Calculated properties

## I in I4/mmm, #139, under an applied pressure of 6 GPa
r2SCAN+D3(BJ) results
relative volume variation: -17.97 %

## CSe$_2$ in P4$_2$/mnm, #136, under an applied pressure of 2 GPa
HSE06+D3 results
relative volume variation: -25.93 %

## MgAuP in P6$_3$/mmc, #194, under an applied pressure of 4 GPa
r2SCAN meta-GGA results
relative volume variation: -4.561 %

## AuAlTeSe in P4mm, #99, under an applied pressure of 4 GPa
r2SCAN meta-GGA results
relative volume variation: -4.699 %